[r2SCAN] monoclinic HfO2 (P21/c), interstitial Cu, net spin 1 μB at charge 0 and 0 μB at charge -1 (remark: one charge is never the lowest (negative U); the host also self-traps holes; such values missed their lab check): emission width at 0 K (hole capture at charge -1) = 0.49 eV
[HISS] β-Si3N4 (P63/m), vacancy of N next to a vacancy of Si, on the N site with 3 Si neighbours at a mean 1.73 Å, net spin 1 μB at charge 0 and 0 μB at charge -1, in a metastable form at charge -1 (remark: such values missed their lab check): emission width at 0 K (electron capture at charge 0) = 0.66 eV, emission width at 0 K (hole capture at charge -1) = 0.60 eV